Calculations on YRh₅ in P6/mmm (crystal structure from r2SCAN) with LAK yield a ρλ along the a axis at constant λ of 8.73 ×10⁻¹⁶ Ω m², a ρλ along the c axis at constant λ of 5.45 ×10⁻¹⁶ Ω m² and a resistivity scaling figure of merit ρλ (constant-λ approximation, from orientation-averaged σ) of 7.27 ×10⁻¹⁶ Ω m².
Calculations on TiSnSb in Fddd (r2SCAN-optimized geometry with lattice parameters a < b < c) with LAK yield a ρλ along the a axis at constant λ of 19.6 ×10⁻¹⁶ Ω m², a ρλ along the b axis at constant λ of 18.4 ×10⁻¹⁶ Ω m², a ρλ along the c axis at constant λ of 26.2 ×10⁻¹⁶ Ω m² and a resistivity scaling figure of merit ρλ (constant-λ approximation, from orientation-averaged σ) of 20.9 ×10⁻¹⁶ Ω m².
Calculations on Ca3Rh8B6 in Fmmm (r2SCAN structure, axes a < b < c) with r²SCAN+SOC yield a ρλ along the a axis at constant λ of 19.8 ×10⁻¹⁶ Ω m², a ρλ along the b axis at constant λ of 25.0 ×10⁻¹⁶ Ω m², a ρλ along the c axis at constant λ of 20.6 ×10⁻¹⁶ Ω m² and a resistivity scaling figure of merit ρλ (constant-λ approximation, from orientation-averaged σ) of 21.6 ×10⁻¹⁶ Ω m².
Calculations on hcp Re in P6₃/mmc with r²SCAN+SOC (remark: not checked against measurements; the lattice has imaginary phonons at 295 K in one or more functionals) yield a ρλ along the a axis at constant λ of 8.37 ×10⁻¹⁶ Ω m², a ρλ along the c axis at constant λ of 7.15 ×10⁻¹⁶ Ω m² and a direction-averaged ρ₀λ product (constant mean free path approximation) of 7.92 ×10⁻¹⁶ Ω m².
With TASK, we obtain for L21 Cu₂TiAl (remark: not checked against measurements) a ρ₀λ product (constant mean free path approximation) of 11.5 ×10⁻¹⁶ Ω m².
With LAK, we obtain for La3HfSb5 in P63/mcm (r2SCAN structure) (remark: without dispersion, so weakly bound layers or chains may lie too far apart) a ρλ along the a axis at constant λ of 75.6 ×10⁻¹⁶ Ω m², a ρλ along the c axis at constant λ of 20.2 ×10⁻¹⁶ Ω m² and a resistivity scaling figure of merit ρλ (constant-λ approximation, from orientation-averaged σ) of 39.5 ×10⁻¹⁶ Ω m².
Calculations on Pt₃Sb₂ in Ibam (crystal structure from r2SCAN, cell edges c, a, b in order of increasing length) with LAK yield a ρλ along the a axis at constant λ of 28.3 ×10⁻¹⁶ Ω m², a ρλ along the b axis at constant λ of 22.2 ×10⁻¹⁶ Ω m², a ρλ along the c axis at constant λ of 21.6 ×10⁻¹⁶ Ω m² and a resistivity scaling figure of merit ρλ (constant-λ approximation, from orientation-averaged σ) of 23.7 ×10⁻¹⁶ Ω m².
With GGA-PBEsol, we obtain for CsCl-type MgAg (crystal structure from r2SCAN) a ρ₀λ product (constant mean free path approximation) of 9.17 ×10⁻¹⁶ Ω m².